First-principles data

compound  space group  system  method  remark  result
Cu  Fm-3m  free-standing 1.79 nm thick (100) film, 10 atomic layers, 300 K, current along [011], by projection on atomic spheres  r²SCAN  -  relative contribution of atomic layer 1 from the top to the ballistic conductance 9.3 %; relative contribution of atomic layer 2 from the top to the ballistic conductance 9.9 %; relative contribution of atomic layer 3 from the top to the ballistic conductance 10.2 %; relative contribution of atomic layer 4 from the top to the ballistic conductance 10.4 %; relative contribution of atomic layer 5 from the top to the ballistic conductance 10.2 %
geminal-silanol-terminated α-quartz SiO2(0001) (9.7 OH nm⁻²)  -  etch step (*O)2SiF2 + PF3(g) → (*O)SiF3 + *OPF2 (PF3 breaking the Si-O back bond), periodic slab with a lateral area of 1.44 nm²  transition-state theory on r²SCAN+rVV10  this method missed its lab check on barriers  log₁₀[r(1 Torr, 25 °C)/s⁻¹] for reaction from the gas phase (r per free site) -46.4; log₁₀[r(1 Torr, 250 °C)/s⁻¹] for reaction from the gas phase (r per free site) -26.3; log₁₀[r(1 Torr, 600 °C)/s⁻¹] for reaction from the gas phase (r per free site) -15.4; base-10 logarithm of the first-order rate constant in s⁻¹ for reaction of the adsorbed reactant at 25 °C -39.7; base-10 logarithm of the first-order rate constant in s⁻¹ for reaction of the adsorbed reactant at 250 °C -18.1; base-10 logarithm of the first-order rate constant in s⁻¹ for reaction of the adsorbed reactant at 600 °C -6.6
gaseous trimethoxy(phenyl)silane (SiPh(OMe)3)  -  C atom (bonded to 2 C and Si), isolated molecule  PBEsol ΔSCF on r²SCAN+rVV10 geometries  -  C 1s BE (vs. E_vac, one-point calibration to experiment) 289.78 eV; EB(C 1s) − EB(C 1s of C bonded to 4 H in gas-phase CH4) -1.06 eV
diffusion of the O vacancy along the Σ5 (210)[001] symmetric tilt grain boundary in rock-salt MgO  -  charge state +2  DD-PBE0  not checked against measurements; no finite-size charge correction  migration barrier Em, [001] direction 1.37 eV; migration barrier Em, [1-20] direction 1.62 eV; excess migration barrier over bulk for the easiest direction -0.85 eV
amorphous In-Ga-Zn oxide (In:Ga:Zn = 5:1:6)  -  O atom (bonded to 2 In and 1 Ga at 1.84 to 2.14 Å), defect-free, quenched sample 4  r²SCAN  such values missed their lab check; a learned potential made the glass  nuclear quadrupole coupling constant C_Q of ¹⁷O 4.81 MHz; quadrupole asymmetry parameter η 0.69
rock-salt TaC  -  point defect In_{Ta}  GGA-PBEsol  not checked against measurements  relaxation volume 4.1 Å³; biaxial strain coefficient of the formation energy, (001) plane, tensile strain positive -146 meV/%; ∂E_form/∂ε for [100] uniaxial loading with free lateral relaxation, tensile strain positive -63 meV/%
bismuth atom replacing selenium in a free-standing InSe monolayer  -  -  r²SCAN+rVV10  not checked against measurements  formation energy in the 0 charge state from solid Bi and solid Se 2.48 eV
amorphous indium zinc oxide with an atomic In:Zn ratio of 1:1  -  In atom (with a share of the trapped electrons; neighbours O at 2.05, 2.18 and 2.22 Å; nearest metal In at 2.95 Å; 3.88 Å from the defect) at interstitial H (charge -1; as a hydroxyl; nearest metals In at 2.6 Å, In at 2.6 Å, Zn at 2.7 Å, In at 2.7 Å and In at 2.9 Å)  r²SCAN ΔSCF  not checked against measurements; a learned potential made the glass; it may ionize in a larger cell; metals trap two of the electrons, and in HSE06 such forms are almost never as stable as charge +1; without the cell's charged background, about 0.2 eV higher per unit of positive charge  In 3d core-level binding energy shift relative to the In average in the defect-free film -0.16 eV
β-Si3N4(0001) (NH2: 6.0 nm⁻², NH: 6.0 nm⁻²)  -  band of the rock of CH3 bonded to Si (mixed with the antisymmetric Si-C stretch of CH3 bonded to Si; the 4th highest in wavenumber of 4 such; one mode per cell) at the reacting site after the step N-H* + SiMe3(NMe2) → N-SiMe2(NMe2)* + CH4, lateral cell size 1.5 nm²  GGA-PBEsol  not checked against measurements; the product may have lower forms; rough, from few k-points  IR band intensity per simulation cell (sum over both field directions parallel to the surface) 6.5 km/mol
near-interface V_N, Si3N4 on the polar faces of Al0.25Ga0.75N  -  3.3 Å into the Al0.25Ga0.75N from interface 2 (N-face (000-1) Al0.25Ga0.75N against Si3N4), site bonded to 1 Al + 3 Ga  TASK  one site in one model; a metastable level in HSE06; the same calculation in HSE06 missed its lab check  +2/+1 trap level above the Al0.25Ga0.75N valence band edge 0.28 eV; +1/0 trap level above the Al0.25Ga0.75N valence band edge 2.89 eV; 0/-1 trap level above the Al0.25Ga0.75N valence band edge 2.40 eV
gas-phase reaction Zr(NHiPr)(NMe2)3 → ZrH(NMe2)3 + HN=CMe2  -  -  ωB97M(2)//PBE0-D3(BJ)  not checked against measurements  reaction enthalpy at 298 K 173.0 kJ/mol
β-Ga2O3  C2/m, #12  point defect As_{O}, charge +1, on the O site with 3 Ga at 1.84 to 1.94 Å, atom: As with 1 O at 1.94 Å and 3 Ga at 2.28 to 2.29 Å, part of the defect  PBEsol ΔSCF on r²SCAN geometries  such values missed their lab check  As 3d core-level binding energy shift relative to substitutional As on the Ga site in charge state +2 -3.35 eV
the reaction Pt(MeCp)(CH2)(CH3)2* → Pt(MeCp)(CH3)2* + CH2* on Pt(111)  -  -  RPBE//rev-vdW-DF2  this method puts whole depositions too far uphill  ΔE of reaction with adsorbates at infinite separation -0.53 eV
5-layer MoSe2 slab with the stacking sequence AbA-BcB-CaC-AbA-BcB  -  site letters run upward through the stack, cations lowercase and anions uppercase  rev-vdW-DF2  not checked against measurements  valence band edge referenced to the upper vacuum level -5.304 eV; conduction band minimum relative to the top vacuum level -4.440 eV
hydrogen-passivated (2×1) reconstruction of the germanium (001) surface, outside the reaction site  -  reaction GeH3* + H* → GeH2* + H2(g) (elimination from an adsorbed fragment; the group's H leaves with the other site's H) at neighbouring atoms of two dimers in one row (Ge-GeH3 and Ge-H), 2.56 nm² slab cell  HSE06-D3(BJ)//r²SCAN+rVV10  not checked against measurements; includes a rearrangement after desorption  ΔE_des of the gaseous product -1.25 eV
the reaction N2H4* → NH2NH* + H* on Mo(110) precovered with 1.7 PhEt per nm²  -  1.75 nm² cell, PhEt: ethylbenzene  optB88-vdW//rev-vdW-DF2  the same calculation in rev-vdW-DF2 missed its lab check on clean surfaces' barriers; the search may have missed a lower arrangement of the layer; the clean surface's cell may differ in width  transition-state energy relative to that on the clean surface, both referenced to the gas phase 0.27 eV
Ti substituting for one Ni atom at a depth of 1.6 Å in Ni/Si-terminated NiSi(010)  -  axis convention b < a < c  rev-vdW-DF2  a host atom moved far off its site  height h of Ti above the top atoms of the bare surface -1.04 Å; deviation of the titanium atom from the regular lattice position 0.64 Å; distance between Ti and the closest Si atom 2.52 Å; distance between Ti and the closest Ni atom 2.61 Å; Bader charge of the titanium atom 1.15 e; maximal displacement magnitude among host atoms 1.21 Å
amorphous gallium zinc oxide with an atomic Ga:Zn ratio of 1:1  -  O atom (bonded to 2 Ga and 1 Zn; 3.85 Å from the defect) at interstitial H (charge +1; as a hydroxyl; nearest metals Ga at 2.4 Å, Ga at 2.5 Å, Ga at 2.5 Å, Zn at 2.6 Å and Zn at 2.7 Å)  HSE06 on r²SCAN geometries  such values missed their lab check; a learned potential made the glass  nuclear quadrupole coupling constant C_Q of ¹⁷O 6.06 MHz
RP Ca3Hf2O7  -  Cmc2_1, fully optimized at zero pressure, axes referred to the Ruddlesden-Popper aristotype, a ≤ b  r²SCAN+rVV10  -  lattice constant a 4.003 Å; cell parameter along the b axis 4.003 Å; cell length c 19.729 Å; volume per formula unit 158.04 Å³
gas-phase reaction Hf(OMe)3(SMe) → Hf(OMe)3 + SMe  -  -  a collision-limit estimate on r²SCAN-D4//PBE0-D3(BJ)  not checked against measurements  upper bound on log10(k∞/s⁻¹) at 200 °C -19.4; upper bound on log10(k∞/s⁻¹) at 300 °C -12.5; upper bound on log10(k∞/s⁻¹) at 400 °C -7.6
a free-standing (100) film of 8 cation layers cut from polar orthorhombic (Pca21) HfO2  -  polar axis c, in-plane lattice relaxed, with areas as cut, bare  r²SCAN+rVV10  not checked against measurements  layer-averaged cation Bader charge (cation layer 1 from the surface, mean of top and bottom) 2.59 e; layer-averaged cation Bader charge (cation layer 2 from the surface, mean of top and bottom) 2.65 e; layer-averaged cation Bader charge (cation layer 3 from the surface, mean of top and bottom) 2.66 e; layer-averaged cation Bader charge (cation layer 4 from the surface, mean of top and bottom) 2.66 e
gas-phase reaction Sb(NMe2)3 → SbH(NMe2)2 + MeN=CH2  -  -  ωB97M-V//PBE0-D3(BJ) in PySCF  not checked against measurements  reaction enthalpy at 298 K 107.7 kJ/mol
gaseous RuOF4  -  -  ωB97M(2)//PBE0-D3(BJ)  -  energy of the triplet relative to the singlet 45.7 kJ/mol
gas-phase dissociation GaMe3 → GaMe2 + CH3  -  -  ωB97M-V//ωB97X-D3(BJ)  not checked against measurements  bond dissociation energy (BDE) at 0 K 3.23 eV
bare TiN(100) surface  -  reaction aniline → NHPh* + H* (by N-H scission, with the H going to the surface's N), lateral cell area: 1.16 nm²  RPBE//r²SCAN+rVV10  not checked against measurements  E(adsorbed products) − E(separated reactants) 1.10 eV
2H polytype of WSe2 (P63/mmc) with niobium replacing 12.5% of the tungsten (2.0×10²¹ dopant atoms per cm³)  -  neutral dopants periodically arranged in the layered bulk, cell fixed to the undoped r2SCAN+rVV10 one, spin-orbit interaction omitted  HSE06 on r²SCAN+rVV10 geometries  this method missed its lab check  calculated ΔEg (undoped host, same hole density, jellium background) -0.036 eV
reaction tmm* → CH2C(CH)CH2* + H* on Ru/Si-terminated CsCl-type RuSi(110)  -  tmm: trimethylenemethane  r²SCAN+rVV10//rev-vdW-DF2  not checked against measurements  ΔE of reaction with adsorbates at infinite separation 0.56 eV
Si  -  nearest-neighbor In_{Si}–O_{i} pair, charge 0, Cs symmetry, local vibrational mode: the highest of 2, an asymmetric Si-O-Si stretch  HSE06 at r²SCAN's lattice  -  harmonic frequency calculated in the 64-atom host supercell with one k-point 1070 cm^-1
amorphous Al2O3 with 7.2 OH per nm²  -  reaction O-[C3H9Si]* + MoOF4 → O-MoOF3* + [C3H9Si]F at a full inhibitor layer of (dimethylamino)trimethylsilane (bound by SiMe3(NMe2) + H* → SiC3H9* + C2H7N; 2.7 per nm²), 1.11 nm² cell, gas at 10 Pa  transition-state theory on optB88-vdW//r²SCAN+rVV10  not checked against measurements; an unconfirmed saddle; one patch of a glass that a learned potential made; the slab has a lower form; with estimated vibrations  log10(net TOF / s⁻¹) at 250 °C, without competing reactions -4.2; log10(net TOF / s⁻¹) at 400 °C, without competing reactions -3.5; log10(net TOF / s⁻¹) at 550 °C, without competing reactions -3.1
SiH2Cl* ⟶ SiHCl* + H* at the Si-terminated (011) facet of RhSi (MnP structure type, lattice constants b < a < c)  -  -  rev-vdW-DF2  -  dTS(Si-H), breaking bond 2.38 Å; imaginary frequency of the transition state (magnitude, rigid slab) 398 cm^-1; net QTAIM charge on the adsorbate in the transition state 0.32 e; zero-point vibrational energy correction to the forward reaction barrier -0.07 eV
amorphous Si28B6P4O75 (BPSG, 3 B : 2 P : 14 Si)  -  reaction P-O + H2 → P-H + H-O of one molecule with one P-O bond, at a single typical bond 1.57 Å long, where the attacked phosphorus has 4 P–O bonds and the leaving oxygen has 1 O–P and 1 O–Si bonds 128° apart  PBE0-D3(BJ) on r²SCAN+rVV10 geometries  not checked against measurements; the glass is a bond-switching model  energy of the pre-reaction complex relative to the gas-phase molecule and the bare glass -0.11 eV
gas-phase DEA reaction CF3COOH + e⁻ → CF2C(O)OH + F⁻  -  parent molecule: trifluoroacetic acid  ωB97M-V//ωB97X-D3(BJ)  not checked against measurements  thermodynamic threshold energy at 0 K 1.68 eV